First-principles data

SiH4 adsorbed on Co/Si-terminated CoSi(100) precovered with 3.4 CO per nm² (1.17 nm² cell) was studied in RPBE//rev-vdW-DF2 (remark: the same calculation in rev-vdW-DF2 missed its lab check on clean surfaces; it may split as it lands), where its adsorption energy E$_{ads}$ (negative = bound) equals -0.61 eV. HfCp(NMe2)3 adsorbed on bare GaAs(110) (non-dissociative adsorption, θ = 0.74 nm⁻²) was studied in r2SCAN+rVV10 (remark: this method missed its lab check), where its adsorption energy (negative if bound) equals -1.41 eV. SiMe3(NHSiMe3) adsorbed on fluorinated anatase TiO2(101), with 5.2 terminal F and 5.2 bridging F per nm² (non-dissociative adsorption, θ = 0.86 nm⁻²) was studied in rev-vdW-DF2//r2SCAN+rVV10 (remark: not checked against measurements; the gap nearly closes, so it's sensitive to the cell and method), where its adsorption energy (negative if bound) equals -0.68 eV. Ir(CH$_{2}$CHCH$_{2}$)(CO)$_{3}$ adsorbed on Ir(111) with a precoverage of 5.6 NH nm⁻² (supercell area of 1.61 nm²) was studied in RPBE//rev-vdW-DF2 (remark: the same calculation in rev-vdW-DF2 missed its lab check on clean surfaces; a bond is so stretched that an adsorbate may be little more than its pieces; a ligand is bound by another atom than usual; the layer rearranges into a higher form than its reference, and a lower one may exist; an adsorbed state may be short-lived; the layer has a lower arrangement that the search missed; the search may have missed a lower arrangement of the layer), where its adsorption energy E$_{ads}$ (negative = bound) equals -0.46 eV.